Calculated properties

When Zr₈Bi in I4/mmm is calculated with r2SCAN, the plasma frequency ω_p is 2.87 eV, the root mean square (RMS) electron velocity on the Fermi surface is 2.54 ×10⁵ m/s, the resistivity–mean free path product (ρλ) is 17.0 ×10⁻¹⁶ Ω m², the minimum plasma frequency is 2.63 eV, the maximum plasma frequency is 2.98 eV and the best-axis ρλ is 16.1 ×10⁻¹⁶ Ω m².